| Formula | Symmetry | System | Theory | Result |
|---|---|---|---|---|
| rhombohedral AlInP2 | No. 160 | under biaxial strain of +1% in the (0001) plane | PET-OMat-S (machine-learned potential) | volume 23.9 Å³ per atom |
| MgLa2O4 | I4/mmm | +1.6% biaxial strain in the (001) plane | r2SCAN meta-GGA | lattice parameter along the a axis 3.950 Å; length of lattice vector c 12.38 Å; theoretical density 6.294 g/cm^3; average nearest-neighbour interatomic distance 2.131 Å; shortest O–neighbor distance in the first coordination shell 1.975 Å; distance from oxygen to the furthest atom in its first coordination sphere 2.298 Å |
| ZrTaNbVC4 | R3m | +2% biaxial strain in the (0001) plane | GGA-PBEsol | lattice parameter along the a axis 3.195 Å; length of lattice vector c 30.14 Å; theoretical density 8.676 g/cm^3; average nearest-neighbour interatomic distance 2.210 Å; shortest Zr–neighbor distance in the first coordination shell 2.289 Å; distance from zirconium to the furthest atom in its first coordination sphere 2.319 Å |
| tetragonal TiRuSr2O6 | No. 87 | - | GGA-PBE | theoretical E_g 0.00 eV |
| orthorhombic TiSiO4 | No. 65 | under biaxial strain of +0.8% in the (001) plane | WC | theoretical E_g 1.07 eV |
| tetragonal Al2Ga3InN6 | No. 115 | - | r2SCAN+D3(BJ)-ATM | volume 11.6 Å³ per atom |
| cubic Pb4C3Ge | No. 215 | - | DFT-LDA | wavenumber of the lowest-lying optical phonon at the Brillouin zone centre (negative if imaginary) 67.94 cm^-1 |
| Ge2CO2 | - | sheet, +3% biaxial strain in its plane | PBE0@PBE | ionization potential 8.79 eV |